According to EDIP (force field), 4H-SiC in P63mc (started as P63mc) has an energy relative to the R3m structure of 0.00 meV/atom.